MACE-MPA-0 (machine-learned potential) predicts that MgRh5 (P-62m) (+2% biaxial strain in the (0001) plane) has an energy difference ΔE with respect to the unstrained lattice of 12.46 meV/atom and an average in-plane normal stress (+ tensile, − compressive) of 6.573 GPa.